Relaxed structures from a DFT study of adsorbed atomic Si on the (111) surface of Cu (Fm-3m); unreconstructed, with the A step (close-packed, with a square microfacet), on the vicinal (557) surface with terraces 12.4 Å wide, one Si per 7.6 Å of step

They can include metastable forms, forms that only their symmetry keeps from distorting, and reference structures, such as a clean host or a free molecule. Many lattices were held, and may come from another functional.

A slab (84 Cu and 1 Si atoms), relaxed in PBEsol with the first 42 atoms held:
85
Lattice="7.5721 0 0 3.786 12.5568 0 0 0 23.7" pbc="T T F"
Cu 3.155 8.561 5.507
Cu 5.679 8.561 5.507
Cu 8.203 8.561 5.507
Cu 4.417 10.718 5.866
Cu 6.941 10.718 5.866
Cu 9.465 10.718 5.866
Cu 1.893 0.317 6.224
Cu 4.417 0.317 6.224
Cu 6.941 0.317 6.224
Cu 3.155 2.473 6.583
Cu 5.679 2.473 6.583
Cu 8.203 2.473 6.583
Cu 1.893 4.63 6.942
Cu 4.417 4.63 6.942
Cu 6.941 4.63 6.942
Cu 3.155 6.786 7.301
Cu 5.679 6.786 7.301
Cu 8.203 6.786 7.301
Cu 4.417 8.942 7.659
Cu 6.941 8.942 7.659
Cu 9.465 8.942 7.659
Cu 5.679 11.098 8.018
Cu 8.203 11.098 8.018
Cu 10.727 11.098 8.018
Cu 0.631 0.698 8.377
Cu 3.155 0.698 8.377
Cu 5.679 0.698 8.377
Cu 1.893 2.854 8.736
Cu 4.417 2.854 8.736
Cu 6.941 2.854 8.736
Cu 3.155 5.01 9.094
Cu 5.679 5.01 9.094
Cu 8.203 5.01 9.094
Cu 4.417 7.166 9.453
Cu 6.941 7.166 9.453
Cu 9.465 7.166 9.453
Cu 3.155 9.322 9.812
Cu 5.679 9.322 9.812
Cu 8.203 9.322 9.812
Cu 4.417 11.479 10.171
Cu 6.941 11.479 10.171
Cu 9.465 11.479 10.171
Cu 1.893 1.075 10.515
Cu 4.417 1.073 10.515
Cu 6.941 1.075 10.515
Cu 3.163 3.234 10.869
Cu 5.671 3.234 10.869
Cu 8.203 3.238 10.866
Cu 1.921 5.391 11.187
Cu 6.913 5.391 11.187
Cu 4.417 5.41 11.262
Cu 3.147 7.549 11.634
Cu 5.687 7.549 11.634
Cu 8.203 7.573 11.577
Cu 4.417 9.702 11.96
Cu 6.942 9.698 11.974
Cu 9.464 9.698 11.974
Cu 5.679 11.866 12.309
Cu 8.203 11.864 12.313
Cu 10.728 11.866 12.309
Cu 0.631 1.47 12.651
Cu 3.158 1.473 12.653
Cu 5.676 1.473 12.653
Cu 1.902 3.633 12.986
Cu 6.932 3.633 12.986
Cu 4.417 3.665 13.017
Cu 8.203 5.763 13.184
Cu 3.149 5.819 13.46
Cu 5.685 5.819 13.46
Cu 6.954 7.943 13.846
Cu 9.452 7.943 13.846
Cu 4.417 7.976 13.754
Cu 3.152 10.112 14.093
Cu 5.682 10.112 14.093
Cu 8.203 10.121 14.105
Cu 4.417 12.254 14.439
Cu 6.938 12.265 14.437
Cu 9.469 12.265 14.437
Cu 4.417 1.843 14.779
Cu 1.876 1.859 14.773
Cu 6.958 1.859 14.773
Cu 3.149 3.954 15.082
Cu 5.685 3.954 15.082
Cu 8.203 4.101 15.077
Si 8.203 6.456 15.313

A slab (84 Cu and 1 Si atoms), relaxed in PBEsol with the first 42 atoms held:
85
Lattice="7.5721 0 0 3.786 12.5568 0 0 0 23.7" pbc="T T F"
Cu 3.155 8.561 5.507
Cu 5.679 8.561 5.507
Cu 8.203 8.561 5.507
Cu 4.417 10.718 5.866
Cu 6.941 10.718 5.866
Cu 9.465 10.718 5.866
Cu 1.893 0.317 6.224
Cu 4.417 0.317 6.224
Cu 6.941 0.317 6.224
Cu 3.155 2.473 6.583
Cu 5.679 2.473 6.583
Cu 8.203 2.473 6.583
Cu 1.893 4.63 6.942
Cu 4.417 4.63 6.942
Cu 6.941 4.63 6.942
Cu 3.155 6.786 7.301
Cu 5.679 6.786 7.301
Cu 8.203 6.786 7.301
Cu 4.417 8.942 7.659
Cu 6.941 8.942 7.659
Cu 9.465 8.942 7.659
Cu 5.679 11.098 8.018
Cu 8.203 11.098 8.018
Cu 10.727 11.098 8.018
Cu 0.631 0.698 8.377
Cu 3.155 0.698 8.377
Cu 5.679 0.698 8.377
Cu 1.893 2.854 8.736
Cu 4.417 2.854 8.736
Cu 6.941 2.854 8.736
Cu 3.155 5.01 9.094
Cu 5.679 5.01 9.094
Cu 8.203 5.01 9.094
Cu 4.417 7.166 9.453
Cu 6.941 7.166 9.453
Cu 9.465 7.166 9.453
Cu 3.155 9.322 9.812
Cu 5.679 9.322 9.812
Cu 8.203 9.322 9.812
Cu 4.417 11.479 10.171
Cu 6.941 11.479 10.171
Cu 9.465 11.479 10.171
Cu 1.893 1.079 10.513
Cu 4.417 1.076 10.513
Cu 6.941 1.076 10.513
Cu 3.156 3.237 10.865
Cu 5.679 3.234 10.871
Cu 8.202 3.237 10.865
Cu 1.893 5.405 11.237
Cu 4.425 5.396 11.22
Cu 6.933 5.396 11.22
Cu 5.679 7.54 11.62
Cu 3.15 7.557 11.602
Cu 8.208 7.557 11.602
Cu 4.417 9.703 11.959
Cu 6.941 9.703 11.959
Cu 9.465 9.684 11.974
Cu 5.679 11.867 12.301
Cu 8.203 11.865 12.305
Cu 10.727 11.865 12.305
Cu 0.633 1.472 12.649
Cu 3.153 1.472 12.649
Cu 5.679 1.468 12.648
Cu 1.893 3.649 12.984
Cu 4.413 3.639 12.999
Cu 6.945 3.639 12.999
Cu 3.228 5.819 13.362
Cu 5.679 5.801 13.419
Cu 8.13 5.819 13.362
Cu 4.421 7.974 13.751
Cu 6.937 7.974 13.751
Cu 9.465 7.919 13.856
Cu 3.152 10.104 14.088
Cu 5.679 10.112 14.087
Cu 8.206 10.104 14.088
Cu 4.418 12.244 14.432
Cu 6.94 12.244 14.432
Cu 9.465 12.243 14.432
Cu 1.893 1.833 14.771
Cu 4.408 1.822 14.772
Cu 6.95 1.822 14.772
Cu 5.679 3.914 15.061
Cu 3.163 3.98 15.106
Cu 8.195 3.98 15.106
Si 1.893 5.973 15.265

A slab (84 Cu and 1 Si atoms), relaxed in PBEsol with the first 42 atoms held:
85
Lattice="7.5721 0 0 3.786 12.5568 0 0 0 23.7" pbc="T T F"
Cu 3.155 8.561 5.507
Cu 5.679 8.561 5.507
Cu 8.203 8.561 5.507
Cu 4.417 10.718 5.866
Cu 6.941 10.718 5.866
Cu 9.465 10.718 5.866
Cu 1.893 0.317 6.224
Cu 4.417 0.317 6.224
Cu 6.941 0.317 6.224
Cu 3.155 2.473 6.583
Cu 5.679 2.473 6.583
Cu 8.203 2.473 6.583
Cu 1.893 4.63 6.942
Cu 4.417 4.63 6.942
Cu 6.941 4.63 6.942
Cu 3.155 6.786 7.301
Cu 5.679 6.786 7.301
Cu 8.203 6.786 7.301
Cu 4.417 8.942 7.659
Cu 6.941 8.942 7.659
Cu 9.465 8.942 7.659
Cu 5.679 11.098 8.018
Cu 8.203 11.098 8.018
Cu 10.727 11.098 8.018
Cu 0.631 0.698 8.377
Cu 3.155 0.698 8.377
Cu 5.679 0.698 8.377
Cu 1.893 2.854 8.736
Cu 4.417 2.854 8.736
Cu 6.941 2.854 8.736
Cu 3.155 5.01 9.094
Cu 5.679 5.01 9.094
Cu 8.203 5.01 9.094
Cu 4.417 7.166 9.453
Cu 6.941 7.166 9.453
Cu 9.465 7.166 9.453
Cu 3.155 9.322 9.812
Cu 5.679 9.322 9.812
Cu 8.203 9.322 9.812
Cu 4.417 11.479 10.171
Cu 6.941 11.479 10.171
Cu 9.465 11.479 10.171
Cu 1.893 1.08 10.51
Cu 4.422 1.078 10.515
Cu 6.936 1.078 10.515
Cu 3.161 3.239 10.867
Cu 5.679 3.233 10.87
Cu 8.197 3.239 10.867
Cu 1.893 5.401 11.235
Cu 4.415 5.4 11.242
Cu 6.943 5.4 11.242
Cu 5.679 7.542 11.607
Cu 3.155 7.55 11.601
Cu 8.203 7.55 11.601
Cu 9.465 9.71 11.947
Cu 4.418 9.709 11.95
Cu 6.94 9.709 11.95
Cu 5.679 11.876 12.307
Cu 8.206 11.871 12.305
Cu 10.724 11.871 12.305
Cu 0.622 1.472 12.635
Cu 3.164 1.472 12.635
Cu 5.679 1.482 12.686
Cu 1.893 3.65 12.985
Cu 4.416 3.654 13
Cu 6.942 3.654 13
Cu 3.156 5.826 13.412
Cu 5.679 5.811 13.442
Cu 8.203 5.826 13.412
Cu 4.418 7.96 13.731
Cu 6.941 7.96 13.731
Cu 9.465 7.96 13.726
Cu 3.148 10.088 14.08
Cu 5.679 10.084 14.081
Cu 8.21 10.088 14.08
Cu 4.401 12.196 14.426
Cu 6.957 12.196 14.426
Cu 9.465 12.243 14.433
Cu 1.893 1.69 14.725
Cu 4.39 1.821 14.823
Cu 6.968 1.821 14.823
Cu 5.679 3.93 15.059
Cu 3.183 4.01 15.077
Cu 8.175 4.01 15.077
Si 1.893 2.903 16.593

A slab (84 Cu and 1 Si atoms), relaxed in PBEsol with the first 42 atoms held:
85
Lattice="7.5721 0 0 3.786 12.5568 0 0 0 23.7" pbc="T T F"
Cu 3.155 8.561 5.507
Cu 5.679 8.561 5.507
Cu 8.203 8.561 5.507
Cu 4.417 10.718 5.866
Cu 6.941 10.718 5.866
Cu 9.465 10.718 5.866
Cu 1.893 0.317 6.224
Cu 4.417 0.317 6.224
Cu 6.941 0.317 6.224
Cu 3.155 2.473 6.583
Cu 5.679 2.473 6.583
Cu 8.203 2.473 6.583
Cu 1.893 4.63 6.942
Cu 4.417 4.63 6.942
Cu 6.941 4.63 6.942
Cu 3.155 6.786 7.301
Cu 5.679 6.786 7.301
Cu 8.203 6.786 7.301
Cu 4.417 8.942 7.659
Cu 6.941 8.942 7.659
Cu 9.465 8.942 7.659
Cu 5.679 11.098 8.018
Cu 8.203 11.098 8.018
Cu 10.727 11.098 8.018
Cu 0.631 0.698 8.377
Cu 3.155 0.698 8.377
Cu 5.679 0.698 8.377
Cu 1.893 2.854 8.736
Cu 4.417 2.854 8.736
Cu 6.941 2.854 8.736
Cu 3.155 5.01 9.094
Cu 5.679 5.01 9.094
Cu 8.203 5.01 9.094
Cu 4.417 7.166 9.453
Cu 6.941 7.166 9.453
Cu 9.465 7.166 9.453
Cu 3.155 9.322 9.812
Cu 5.679 9.322 9.812
Cu 8.203 9.322 9.812
Cu 4.417 11.479 10.171
Cu 6.941 11.479 10.171
Cu 9.465 11.479 10.171
Cu 1.892 1.079 10.514
Cu 4.417 1.077 10.512
Cu 6.942 1.079 10.514
Cu 3.156 3.239 10.866
Cu 5.679 3.239 10.866
Cu 8.203 3.238 10.869
Cu 1.898 5.404 11.243
Cu 4.417 5.41 11.243
Cu 6.936 5.404 11.243
Cu 8.203 7.533 11.614
Cu 3.168 7.55 11.634
Cu 5.666 7.55 11.634
Cu 4.417 9.712 11.945
Cu 6.957 9.697 11.911
Cu 9.449 9.697 11.911
Cu 5.674 11.873 12.304
Cu 8.203 11.858 12.309
Cu 10.732 11.873 12.304
Cu 3.156 1.466 12.649
Cu 5.678 1.466 12.649
Cu 0.631 1.447 12.663
Cu 1.894 3.648 12.988
Cu 6.94 3.648 12.988
Cu 4.417 3.655 12.985
Cu 3.165 5.822 13.443
Cu 5.669 5.822 13.443
Cu 8.203 5.8 13.435
Cu 6.952 7.94 13.744
Cu 9.454 7.94 13.744
Cu 4.417 8.014 13.889
Cu 5.808 10.105 14.018
Cu 10.598 10.105 14.018
Cu 8.203 10.094 14.073
Cu 6.95 12.248 14.444
Cu 9.457 12.248 14.444
Cu 4.417 12.129 14.549
Cu 1.884 1.785 14.771
Cu 4.417 1.809 14.77
Cu 6.95 1.785 14.771
Cu 3.151 3.905 15.043
Cu 5.683 3.905 15.043
Cu 8.203 3.899 15.045
Si 4.417 9.826 15.73
